{"compound": "Cu2Al2Rh", "space_group": "#83", "system": "1:1 superlattice", "method": "MS2", "N(E) within ~0.4 eV of EF [states/eV per atom]": 0.375}
{"compound": "PbGe5", "space_group": "#11", "method": "r2SCAN-L", "N(E) within ~0.4 eV of EF [states/eV per atom]": 0.090}
{"compound": "BaEuZn4Si3Ge", "space_group": "Amm2", "system": "1 + 1 superlattice", "method": "r2SCAN", "remark": "doubtful", "N(E) within ~0.4 eV of EF [states/eV per atom]": 0.397}
{"compound": "HfTaSi", "space_group": "Ima2", "method": "PBEsol", "N(E) within ~0.4 eV of EF [states/eV per atom]": 0.513}
{"compound": "PdNiCaGeSi", "space_group": "#28", "system": "2:2 superlattice", "method": "HSE06", "N(E) within ~0.4 eV of EF [states/eV per atom]": 0.361}
{"compound": "SnTi2P", "space_group": "#194", "method": "TPSS", "N(E) within ~0.4 eV of EF [states/eV per atom]": 0.723}
{"compound": "NiAs-type IrSn", "space_group": "P63/mmc", "method": "optB88-vdW", "N(E) within ~0.4 eV of EF [states/eV per atom]": 0.430}
{"compound": "Mo3Nb2Ta", "space_group": "#65", "method": "r2SCAN", "N(E) within ~0.4 eV of EF [states/eV per atom]": 0.696}
{"compound": "AuCuCoSn", "space_group": "Pmmm", "method": "HISS", "N(E) within ~0.4 eV of EF [states/eV per atom]": 0.340}
{"compound": "Pt2Mo-type Ni2V", "space_group": "#71", "method": "HSE06", "N(E) within ~0.4 eV of EF [states/eV per atom]": 0.580, "Hill-averaged shear modulus GH [GPa]": 90.31, "VRH Young's modulus [GPa]": 240.3, "νH": 0.330, "isotropic aggregate VP [km s⁻¹]": 6.487, "vt (polycrystal) [km s⁻¹]": 3.266}
{"compound": "GaMn2Co4Si", "space_group": "#123", "system": "1:1 superlattice", "method": "PBEsol", "N(E) within ~0.4 eV of EF [states/eV per atom]": 0.459, "spin polarization ratio near the Fermi energy [%]": 70.84, "largest on-site spin moment [μB]": 2.934}
{"compound": "Nb3Ti3Si2", "space_group": "#25", "system": "1:1 superlattice", "method": "AM05", "N(E) within ~0.4 eV of EF [states/eV per atom]": 0.884}
{"compound": "rock-salt HgSe", "space_group": "Fm-3m", "method": "SCAN", "N(E) within ~0.4 eV of EF [states/eV per atom]": 0.447}
{"compound": "AuSF", "space_group": "#12", "method": "LDA", "N(E) within ~0.4 eV of EF [states/eV per atom]": 0.512}
{"compound": "Co2NbMg", "space_group": "#225", "method": "HSE06", "N(E) within ~0.4 eV of EF [states/eV per atom]": 0.516, "spin polarization ratio near the Fermi energy [%]": -14.21, "largest on-site spin moment [μB]": 1.833}
{"compound": "Ag2RhRuW4", "space_group": "#123", "system": "1:1 superlattice", "method": "r2SCAN", "N(E) within ~0.4 eV of EF [states/eV per atom]": 0.718}
{"compound": "La2Rh4Si4ON", "space_group": "P4/mmm", "system": "1 + 1 superlattice", "method": "TM", "N(E) within ~0.4 eV of EF [states/eV per atom]": 0.391}
{"compound": "SnGaIr2", "space_group": "#187", "method": "HSE06", "N(E) within ~0.4 eV of EF [states/eV per atom]": 0.263}
{"compound": "Ni4FeMnSi2", "space_group": "#123", "method": "HSEsol", "N(E) within ~0.4 eV of EF [states/eV per atom]": 0.185, "spin polarization ratio near the Fermi energy [%]": 34.81, "largest on-site spin moment [μB]": 3.830}
{"compound": "IrBaS2", "space_group": "#63", "method": "r2SCAN", "N(E) within ~0.4 eV of EF [states/eV per atom]": 0.440}
{"compound": "SnCuCo2", "space_group": "#38", "method": "SOGGA", "N(E) within ~0.4 eV of EF [states/eV per atom]": 1.176, "spin polarization ratio near the Fermi energy [%]": -39.38, "largest on-site spin moment [μB]": 1.069}
{"compound": "USbSe", "space_group": "#129", "method": "HSE06", "N(E) within ~0.4 eV of EF [states/eV per atom]": 0.371, "spin polarization ratio near the Fermi energy [%]": 65.43, "largest on-site spin moment [μB]": 2.551, "measured": "ordered moment = 1.5 μB (ZrSiS type, for U)"}
{"compound": "Cu4AgCoTa2", "space_group": "#25", "system": "1:1 superlattice", "method": "PBEsol", "N(E) within ~0.4 eV of EF [states/eV per atom]": 0.576}
{"compound": "Ta4V2FeRu", "space_group": "P4/mmm", "system": "1 + 1 superlattice", "method": "PBEsol", "N(E) within ~0.4 eV of EF [states/eV per atom]": 0.704, "spin polarization ratio near the Fermi energy [%]": 4.53, "largest on-site spin moment [μB]": 0.561, "E_MCA/V (easy axis positive) [MJ/m³]": -0.574, "atomic orbital magnetic moment (most magnetic element) [μB]": 0.023}
{"compound": "V4Mo", "space_group": "#87", "method": "PBEsol", "N(E) within ~0.4 eV of EF [states/eV per atom]": 1.339}
{"compound": "InAg2", "space_group": "#63", "method": "r2SCAN+SOC", "N(E) within ~0.4 eV of EF [states/eV per atom]": 0.265}
{"compound": "CdZnAu2Mg4Ba2", "space_group": "#99", "system": "2:2 superlattice", "method": "PBEsol", "remark": "doubtful", "N(E) within ~0.4 eV of EF [states/eV per atom]": 0.582}
{"compound": "V5Ru", "space_group": "Cmmm", "method": "r2SCAN", "N(E) within ~0.4 eV of EF [states/eV per atom]": 1.012}
{"compound": "MgCu2SnTe4", "space_group": "P-42m", "method": "r2SCAN", "N(E) within ~0.4 eV of EF [states/eV per atom]": 0.206}
{"compound": "Al10IrCu", "space_group": "#47", "system": "2:2 superlattice", "method": "r2SCAN", "N(E) within ~0.4 eV of EF [states/eV per atom]": 0.320}
{"compound": "MnCu4ZnGa2", "space_group": "P4/mmm", "method": "PBEsol", "N(E) within ~0.4 eV of EF [states/eV per atom]": 0.368, "spin polarization ratio near the Fermi energy [%]": -11.36, "largest on-site spin moment [μB]": 3.205}
{"compound": "In2Ni", "space_group": "#140", "method": "LDA", "N(E) within ~0.4 eV of EF [states/eV per atom]": 0.476}